Computed values

| Formula | Symmetry | System | Method | Remark | Result |
|---|---|---|---|---|---|
| surface reaction Al(CH2CHCH2)(CH3)_ads → Al(CH3)_ads + CH2CHCH2_ads at the Al/Co-terminated (110) surface of CoAl | - | - | rev-vdW-DF2 | - | d(Al–C) at the transition state for the bond being cleaved 3.43 Å; modulus of the imaginary harmonic frequency of the transition structure on a rigid slab 47 cm^-1; net adsorbate charge at the transition state from Bader analysis 0.42 e; zero-point energy contribution to the forward activation barrier -0.03 eV |
| amorphous 1:3:2 indium-gallium-zinc oxide | - | O atom (bonded to 2 Ga and 1 Zn; 2.89 Å from the defect) at an O vacancy holding one H (charge -1; as H on metal; the missing O was bonded to 3 Ga; nearest metals Ga at 1.4 Å, In at 2.1 Å, Zn at 2.4 Å, Ga at 3.3 Å and Ga at 3.4 Å) | HSE06 on r2SCAN geometries | such values missed their lab check; a learned potential made the glass; metals trap two of the electrons, and in HSE06 such forms are almost never as stable as charge +1 | ¹⁷O quadrupolar coupling constant C_Q 5.38 MHz |
| B substituting for Si at the (112)[1-10] symmetric tilt grain boundary in C11b WSi2 | - | one solute atom per 0.82 nm² | DFT-r2SCAN | not checked against measurements | solute-induced change in the work of separation per solute atom in the Rice-Wang model, lowest-energy site on either fracture surface (negative = embrittling) 1.21 eV; change in work of separation per unit area (solute at its most stable site on either fracture surface) 0.24 J/m²; surface segregation energy from a substitutional site in bulk WSi2, solute at its most stable site on either fracture surface (negative if bound) -0.29 eV |
| interstitial H at the coincidence interface of B20 CoSi(001) with O-terminated α-quartz SiO2(0001) | - | solute coverage 1 atom per 1.54 nm², 8:7 coincidence cell, 0° rotation, SiO2 strained 2.9% and 1.8% | DFT-PBEsol | the same calculation in r2SCAN missed its lab check; an idealized interface, with no sites tried inside the SiO2; the partner has distorted; the host has moments that may be an artifact; the interface was relaxed in a higher electronic state; the conductor would break within itself first; the fracture surfaces are metastable; the bare oxygen-rich face may have a lower form | effect of solute on work of separation, per solute atom, Rice-Wang (positive = cohesion-enhancing, negative = embrittling), CoSi-side fracture surface carrying the solute -0.04 eV |
| β-Si3N4(0001) with 6.0 OH and 6.0 NH per nm² | - | tetrakis(dimethylamido)molybdenum adsorbed, 1.50 nm² cell, gas at 10 Pa | transition-state theory on rev-vdW-DF2//r2SCAN+rVV10 | not checked against measurements; the slab has a lower form | log10(θ) at adsorption-desorption equilibrium for the intact molecule, 250 °C, reactions ignored -6.7 |
| Si0.5Ge0.5(100)(2×1) with one H per dimer atom | - | etch step (*Ge)2SiF2 + HF(g) → (*Ge)SiF3 + *GeH (HF breaking the Si-Ge back bond; once the site has reacted with 1 HF), four-coordinate silicon site, initial bond distances 1.60 and 1.60 Å to fluorine, 2.37 and 2.37 Å to germanium, 1.22 nm² cell | transition-state theory on RPBE//r2SCAN+rVV10 | r2SCAN+rVV10 missed its lab check on barriers; a lower path may exist; one random arrangement of the alloy | log10 of the rate per vacant site in s⁻¹ for barrier crossing from the gas phase, 1 Torr and 25 °C -20.5; log10 of the rate per vacant site in s⁻¹ for barrier crossing from the gas phase, 1 Torr and 250 °C -10.5; log10 of the rate per vacant site in s⁻¹ for barrier crossing from the gas phase, 1 Torr and 600 °C -5.0 |
| tetragonal Hf0.75Zr0.25O2 (P42/nmc) | - | stress-free, Hf24Zr8O64 SQS supercell, one configuration | r2SCAN+rVV10 | not checked against measurements | B_VRH 206 GPa; isotropic aggregate shear modulus, (GV + GR)/2 75 GPa |
| aqueous-phase rupture of the Si–O linkage in Si(OH)F2-OSi(OH)3, a cluster mimicking SiO2, by HF2⁻ in the presence of NH4⁺ | - | associative mechanism, 3 additional explicit waters, preformed etchant complex at 1 mol/L | r2SCAN-D4/SMD//B3LYP-D4 | this method missed its lab check | free energy of activation ΔG_act (25 °C, max. rise from reactants or any prior minimum) 32.7 kJ mol⁻¹; log10 of the Eyring rate constant per bond (s⁻¹) at 25 °C and 1 M preassociated etchant 7.1 |
| an O vacancy in amorphous InGaZnO4 of low density (5.53 g/cm³) | - | 168-atom sample no. 3 | HISS | a learned potential made the glass; not checked against measurements; corrected for the glass's own relaxation | long-range migration barrier from the lowest-energy site, charge state +2 1.66 eV |
| GaN | P6_3mc, no. 186 | wurtzite, uniaxial tension along [2-1-13], all other stress components relaxed | DFT-r2SCAN | on a k-mesh that may miss the band edges | calculated band gap at 12.5% tensile strain 1.31 eV; calculated band gap at 15% tensile strain 1.12 eV; calculated band gap at 17.5% tensile strain 0.95 eV; calculated band gap at 20% tensile strain 0.83 eV; calculated band gap at 21.2% tensile strain 0.81 eV; calculated band gap at 22.5% tensile strain 1.28 eV |
| amorphous 4:2:3 indium-gallium-zinc oxide | - | Zn atom (bonded to 4 O; 3.44 Å from the defect) at interstitial H (charge +1; as a hydroxyl; nearest metals Zn at 2.5 Å, In at 2.6 Å, In at 2.9 Å, In at 3.1 Å and Ga at 3.2 Å) | HSE06 on r2SCAN geometries | such values missed their lab check; a learned potential made the glass | nuclear quadrupole coupling constant C_Q of ⁶⁷Zn -15.2 MHz |
| gaseous SnClI2⁺ | - | cation of: chlorodiiodotin | ωB97M-V//ωB97X-D3(BJ) | - | spin multiplicity of the ground state 1 |
| 4H-SiC | P6_3mc, no. 186 | platinum on the carbon site, 4H phase, carbon k position, uncharged | DFT-PBEsol | from a small supercell, whose images affect the defect strongly | platinum–silicon distance for the 3 closest silicon neighbors 2.26 Å; harmonic platinum–silicon stretch constant for the 3 closest silicon atoms 12.8 eV/Å²; Pt–Si distance (4th nearest Si atom) 2.29 Å; Pt–Si stretching force constant for the 4th nearest Si atom 12.7 eV/Å² |
| F-terminated amorphous Al2O3 (7.2 F nm⁻²) | - | surface O atom (bonded to Al, and to Si of the adsorbate; level with the adsorbate-free surface's top heavy atom) beside intact adsorbed SiF4, adsorbed at a surface density of 0.90 × 10¹⁴ per cm² | r2SCAN+rVV10 | one small patch, and a learned potential made the glass; the surface is metastable, as it has a lower form; at best metastable, as a reacted form is lower; a bond of the surface opens | O–Al bond length 1.74 Å; substrate–adsorbate bond distance d(O–Si) 1.58 Å |
| Ir | Fm-3m, no. 225 | Nb substituting for Ir at the unstable stacking fault for 1/6[11-2] slip on (111) | RPBE on r2SCAN geometries | not checked against measurements | E_seg at the site nearest the fault plane, negative for binding -0.050 eV; segregation energy at the lowest-energy site near the fault (negative = bound) -0.169 eV |
| α-cristobalite SiO2(101) with 4.9 single silanols per nm² | - | band of the O-H stretch of OH bonded to Si (3 modes per cell) at the reacting site after the step Hf-O-H* + ZrCl4 → Hf-O-ZrCl3* + HCl (earlier: HfCl4 binds at O-H and loses Cl as HCl, then H2O replaces the grafted group's Cl with OH, releasing HCl (three times)), 1.6 nm² cell | DFT-PBEsol | not checked against measurements; the product may have lower forms | per-cell infrared absorption intensity for light polarized normal to the surface 22 km/mol |
| pristine W(110) | - | surface W atom (bonded to 10 W, and to F of the adsorbate; level with the adsorbate-free surface's top heavy atom; one of 5 alike) beside reacted SF6 (split into FS (on W) and 5 × F (on W)), adsorbed at a surface density of 0.88 × 10¹⁴ per cm² | r2SCAN on r2SCAN+rVV10 geometries | other products may be lower | net Bader charge of the tungsten atom in the ground state 0.16 e; net Bader charge of the core-ionized tungsten atom, core-hole charge included -0.39 e; highest minus lowest initial-state W 4f7/2 core-level shift (CLS) among like atoms 0.14 eV |
| interfacial Cl in the Mo(110)/Ti-TiN(111) coincidence interface (Ti-terminated TiN) | - | lowest-energy site, one solute atom per 0.98 nm², 14:13 surface unit cell match, twist angle 0.8°, TiN strain 0.2% and -2.7% | DFT-r2SCAN | an idealized interface, with no sites tried inside the TiN | shortest Cl-Ti distance from the solute 2.43 Å; shortest Cl-Mo distance from the solute 2.50 Å; shortest Cl-N distance from the solute 3.29 Å; net atomic charge of the Cl solute (Bader) -0.97 e; Hirshfeld magnetic moment of the Cl solute 0.00 μ_B; Voronoi volume of the Cl solute 16.4 Å^3 |
| monoclinic As2Se3 | - | oxygen interstitial defect | DFT-HSE06 | - | closest oxygen–selenium distance, charge state 0 1.79 Å; closest oxygen–arsenic distance, charge state -2 1.77 Å |
| hydroxylated (111) surface of bixbyite-type Y2O3 with a bridging OH coverage of 3.1 nm⁻² | - | surface Y atom (bonded to 5 O, and to C of the adsorbate; 1.3 Å below the adsorbate-free surface's top heavy atom) beside the adsorbed product of the step OH* + aniline → NHPh* + H2O, adsorbed at a surface density of 0.52 × 10¹⁴ per cm² | PBEsol ΔSCF on r2SCAN+rVV10 geometries | its lab check passed, but had no case like this; the product may have lower forms; less sure for a transition metal in a compound | Y 3d5/2 binding energy shift relative to the substrate peak 0.14 eV |
| isolated Rh adatom on Rh(111) with 0.25 ML of Ru substituted into the surface layer | - | - | RPBE | the same calculation in r2SCAN+rVV10 missed its lab check on metal adatoms; the added element's arrangement is assumed | Eb of the adatom relative to the free atom (negative = bound) -3.957 eV |
| the reaction MoOCl4* → MoCl4* + O* on Mo(110) precovered with 10.7 O per nm² | - | 1.12 nm² cell | harmonic transition-state theory on RPBE//rev-vdW-DF2 | the layer has a lower arrangement that the search missed; the barrier may be far too high, as the path may not begin at the reactant's lowest pose; the layer rearranges into a higher form than its reference, and a lower one may exist; may be too fast, as any rise to the separated fragments isn't counted | log10 of the reactive uptake coefficient at 300 °C, excluding site blocking by the layer -11.3 |
| Si(NCO)2 + NCO⁺ product channel in the gas-phase dissociation of Si(NCO)3⁺ | - | - | ωB97M-V//ωB97X-D3(BJ) | not checked against measurements | D(0 K) 7.67 eV |
| Ru | P6_3/mmc, no. 194 | migration of a substitutional Pd impurity atom into a neighboring V_Ru, hop length 2.64 Å, hop vector (0.33, 0.67, 0.5) in units of the lattice vectors a, b, c | r2SCAN + a wind-force scattering model | this method missed its lab check; the calculated sign isn't robust; its sign is often wrong in transition metals | wind effective charge–resistivity product K for current along the hop direction (negative if the atom is pushed with the electrons) 9 μΩ·cm; electron-wind coefficient K = Z*_wind ρ for current along c (negative for a push along the electron flow) 4 μΩ·cm; electron wind force coefficient K, ρZ*_wind, for I ⊥ c axis (negative if the atom is driven along the electron flow) 17 μΩ·cm |
| an isolated pair of neutral Ar and Xe atoms | - | lowest electronic state found, head-on collision, by centre-of-mass energy | scalar-relativistic ωB97M-V | the same calculation in r2SCAN missed its lab check on noble gases' repulsion below 80 eV | distance of closest approach r0 at E = 1000 eV 0.602 Å; distance of closest approach r0 at E = 3000 eV 0.4066 Å |
| parallel bilayer of HfS2 on H-MoTe2 sliding from AbA BcA to AbA CaB stacking | - | site letters run upward, cations lowercase and anions uppercase, layers constrained to equal in-plane lattice constants | r2SCAN+rVV10 | not checked against measurements | in-plane lattice parameter a 3.581 Å; biaxial strain of the H-MoTe2 layer 1.26 %; isotropic in-plane strain imposed on the HfS2 layer -1.28 % |
| pristine m-WO3(001) | - | ordered monolayer of the thiol C8H18S (R-SH → RS* + H*, R = octyl, H* on a surface anion), surface density 3.69 molecules per nm², 2 in each cell | BEEF-vdW on rev-vdW-DF2 geometries | not checked against measurements; protons moved, so the layer isn't quite the equation's product | per-molecule reaction energy ΔEr (from the uncoated surface and gaseous reactant, ΔEr < 0 favorable) -1.05 eV |
| amorphous In-Ga-O with In:Ga = 1:1 | - | O atom (bonded to 1 In and 2 Ga; to 2 In and 2 Ga without the defect; 2.96 Å from the defect) at an O vacancy holding one H (charge +1; as H on metal; the missing O was bonded to 1 In and 2 Ga; nearest metals Ga at 1.8 Å, Ga at 2.2 Å, In at 2.5 Å, Ga at 2.8 Å and In at 3.6 Å) | DFT-r2SCAN | such values missed their lab check; a learned potential made the glass | ¹⁷O quadrupolar coupling constant C_Q 5.15 MHz; asymmetry parameter of the nuclear quadrupole interaction 0.06 |
| hydroxylated m-HfO2(-111) slab with 2.3 singly coordinated and 2.3 bridge-bonded OH groups per nm² of surface | - | C atom (bonded to 3 H and C; one of 6 alike) of intact adsorbed SiH2(NHtBu)2, adsorbed at a surface density of 0.76 × 10¹⁴ per cm² | HSE06 ΔSCF on r2SCAN+rVV10 geometries | not checked against measurements | core-level C 1s binding-energy shift (relative to C bonded to 3 H and C in gaseous SiH2(NHtBu)2) -0.73 eV |
| wurtzite AlN with Ga on 16.7% of the cation sites | - | stress-free, one quasi-random Al40Ga8N48 cell, uniform polarization reversal through the layered hexagonal structure | DFT-r2SCAN | the same calculation in r2SCAN+rVV10 missed its lab check; real films switch at far lower fields | homogeneous-switching coercive field from the path's steepest slope, forward 37.1 MV/cm; Ec (intrinsic, max. path slope, backward) 37.1 MV/cm |
| tetragonal (P42/nmc) ZrO2 with Ge on 3.12% of the cation sites and uncompensated vacancies on 1.56% of the O sites | - | stress-free, one quasi-random Zr31GeO63 cell | r2SCAN+rVV10 | - | mean Born effective charge on Ge atoms 2.84 e; mean Born effective charge on Zr atoms 5.45 e; mean Born effective charge on O atoms -2.73 e |
| tetragonal SnO2 (P42/mnm) with 4.17% of the Sn atoms replaced by Sb (1.1×10²¹ cm⁻³) | - | neutral dopants arranged periodically, fixed undoped r2SCAN cell, without spin-orbit interaction | DFT-r2SCAN | not checked against measurements | EF − EC (undoped host with the same number of electrons in jellium) 1.297 eV |